r2SCAN+rVV10 gives C11H15BO3 (P-1) an energy of formation of -0.36 eV per atom.

r2SCAN gives EuPtCd (Pnma) a volume of 23.1 Å³ per atom.

r2SCAN predicts that Zr2AuAl (P4/mmm) has a states at Fermi level with spin-orbit coupling of 0.85 per eV per atom.

r2SCAN predicts that ScMo4 (I4/m) has a reflectance (450 nm) of 57 %, a reflectance (550 nm) of 59 %, a reflectance (633 nm) of 61 % and a reflectance (650 nm) of 62 %.

r2SCAN+rVV10 predicts that C5H4Cl2Cu3N3 (P21/m) has an electrons per atom (filled shells, Cu 3d) of 9.7, a band centre from the valence band top (filled shells, Cu 3d) of -1.38 eV, an electrons per atom (filled shells, C 2p) of 2.5, a band centre from the valence band top (filled shells, C 2p) of -6.19 eV, an electrons per atom (filled shells, N 2p) of 3.4 and a band centre from the valence band top (filled shells, N 2p) of -5.62 eV.

r2SCAN+rVV10 gives C4H5DyN2O7S (P21/c) an elastic constant (C44) of 14.3 GPa, an elastic constant (C55) of 23.9 GPa, an elastic constant (C66) of 7.9 GPa, an elastic constant (C15) of 9.4 GPa, an elastic constant (C25) of 1.8 GPa and an elastic constant (C35) of 2.9 GPa.

r2SCAN+U predicts that K2UI4Br2 (C2/m) has a mean electron mass of 20.00 electron masses.

r2SCAN gives Zr4CO (P2/m) a field gradient Vzz (C) of 0.26 ×10²¹ V/m², a field gradient's asymmetry (C) of 0.52, a field gradient Vzz (O) of 1.30 ×10²¹ V/m², a field gradient's asymmetry (O) of 0.57, a quadrupole coupling size (O) of 0.804 MHz and a highest NQR line (O) of 0.228 MHz.

r2SCAN gives CaMg2In (Pmmn) a shear modulus of 23.0 GPa, a Young's modulus of 57.0 GPa, a Poisson ratio of 0.24, a density of 3.19 g/cm³, a hydrostatic bulk modulus of 35.6 GPa and a universal anisotropy index of 1.3.

r2SCAN shifted to the HSE06 gap predicts that Ba2PbF8 (Cm) has an onset of direct absorption at 1 per μm of 4.45 eV, a calculated onset above band gap of 0.08 eV, an onset of direct absorption at 10 per μm of 4.82 eV, a direct absorption at 589 nm of 0.00 per μm and an efficiency of an ideal solar cell 0.5 μm thick by direct absorption of 0.0 %.

r2SCAN+rVV10 predicts that CsRb3Te2 (P-4m2) has a distance to the next valence band of 0.00 eV.

r2SCAN gives Zr3ON (R-3) a mean interband ε2 from 800 to 2500 nm of 26.

r2SCAN+rVV10 gives Rb3Ac2ThS6 (C2/m) an energy of formation of -2.08 eV per atom.

r2SCAN gives Pt9InAl2 (P4/mmm) a permittivity at 633 nm (ε1) of 8.3 and a permittivity at 633 nm (ε2) of 39.

r2SCAN shifted to the HSE06 gap predicts that Rb2CrH5 (P4/mmm) has an onset of direct absorption at 1 per μm of 4.65 eV, a calculated onset above band gap of 0.77 eV, an onset of direct absorption at 10 per μm of 5.51 eV, a direct absorption at 589 nm of 0.00 per μm and an efficiency of an ideal solar cell 0.5 μm thick by direct absorption of 0.0 %.

r2SCAN gives Sr2AgAu4Ge3 (P-4m2) a states at Fermi level with spin-orbit coupling of 0.34 per eV per atom.

r2SCAN+rVV10 predicts that TiTeSe4 (P2/m) has an energy of formation of -0.63 eV per atom.

r2SCAN+rVV10 gives Cs3LiTh3Te8 (R-3m) a field gradient Vzz (Cs) of -8.10 ×10²¹ V/m², a field gradient's asymmetry (Cs) of 0.77, a quadrupole coupling size (Cs) of 0.671 MHz, a highest NQR line (Cs) of 0.135 MHz, a field gradient Vzz (Li) of 0.01 ×10²¹ V/m² and a field gradient's asymmetry (Li) of 0.00.

r2SCAN gives Zr8C4N3 (C2/m) a permittivity at 633 nm (ε1) of -0.19 and a permittivity at 633 nm (ε2) of 16.

r2SCAN predicts that Ca3Mg2 (P4/mbm) has a colour CIELAB (L*) of 92, a colour CIELAB (a*) of -3, a colour CIELAB (b*) of 10 and a colour CIELAB (C*) of 11.

r2SCAN gives Pd4AgBi (C2/m) a bulk modulus of 140 GPa.

r2SCAN+rVV10 gives KHfH2Cl8 (P-1) a net moment of 0.08 μB per atom.

r2SCAN gives La2InAl2 (P4/mbm) a resistivity times mean free path along worst axis of 23.1 ×10⁻¹⁶ Ω m².

r2SCAN+rVV10 gives K5PdO2I (P4/mmm) a calculated least direct gap with spin-orbit coupling of 0.70 eV.